formula  space group  case  theory  theoretical VBM–CBM gap [eV]
Cu2SnSSe2  Cmc21  (110) surface, 5.9 Å film  DFT-PBEsol  0.48
HfZr4C4  I4/m  (101) surface, 11.8 Å film  hybrid DFT (HSE06)  0.00
M-type GdTaO$_{4}$(110)  C2/c  14.4 Å film  hybrid DFT (HSE06)  5.11
potassium lead tin selenide (K$_{2}$PbSn$_{2}$Se$_{4}$)  C2/m  -  hybrid DFT (HSE06)  1.10
Hf2Ni2Sn  P42/mnm  (100) surface, 14.0 Å film  HSE03  0.00
SrSn2Se3  P-3m1  (10-10) surface, 7.4 Å film  HSEsol  0.85
Nb$_{6}$Mo$_{6}$Pb$_{2}$SiGe  R3  -  HSE12  0.00
NaGeBiTe$_{3}$  P3m1  -  hybrid DFT (HSE06)  1.36
MgZnAg4Si2S8  Amm2  -  B1WC  2.31
Si4CGe3  I-42m  (100) surface, 5.2 Å film  DFT (r2SCAN)  0.00
Zr$_{4}$SiC$_{2}$P(11$\bar{2}$0)  P$\bar{6}$m2  5.0 Å film  HSE12  0.00
Pd$_{2}$AuIn$_{2}$ intermetallic  -  (100) film, about 11 Å thick (on the ordered crystal's own axes), with Cu for the outermost In  DFT (r2SCAN)  0.00
Ru$_{2}$Ir$_{2}$CuAl$_{3}$ intermetallic  R$\bar{3}$m  (11$\bar{2}$0) slab, 6.3 Å film  hybrid DFT (HSE06)  0.00
Ba$_{8}$N$_{4}$BrClI$_{2}$  P2/m  -  r²SCAN0  2.79
Au$_{5}$Al intermetallic  P$\bar{6}$2m  (10$\bar{1}$0) slab, 4.3 Å film  hybrid DFT (HSE06)  0.00
CoCuSn2  P-3m1  (10-10) surface, 6.9 Å film  DFT (LDA)  0.00
Ga$_{2}$Al$_{3}$As$_{3}$Sb$_{2}$(100)  Imm2  4.1 Å film  DFT-PBEsol  0.93
SnPtSSe3  Cm  -  rev-vdW-DF2  0.00
Ba$_{2}$HgO$_{2}$Br$_{2}$(010)  C2/m  4.2 Å film  DFT-PBEsol  3.53
BaIn$_{3}$Bi intermetallic  I4mm  (100) slab, 9.8 Å film  HISS  0.00
Sr2Rh  Fm-3m  (110) surface, 10.2 Å film  r²SCAN+D3(BJ)  0.00
potassium sodium thallium oxide (KNaTl$_{2}$O$_{2}$)  Cm  (010) slab, 7.1 Å film  DFT-PBEsol  1.49
Cs3H2F  I4/mmm  (100) surface, 6.5 Å film  HSEsol  2.43
MoCo5  P-62m  (10-10) surface, 3.8 Å film  HSEsol  0.00